Calculated properties

1. aqueous-phase deprotonation [Bi(NO3)(H2O)7]²⁺ → [Bi(NO3)(OH)(H2O)5]⁺ + H⁺ + H2O, ligand, in any protonation state: nitrate: DLPNO-CCSD(T)/CBS//B3LYP-D4 plus ωB97M-V/SMD solvation with no outer waters and a literature proton hydration energy (remark: the same calculation in ωB97M-V/SMD missed its lab check; the method's mean absolute error on like measurements is 4.4 log units) acid dissociation constant (pKa) at 25 °C -1.2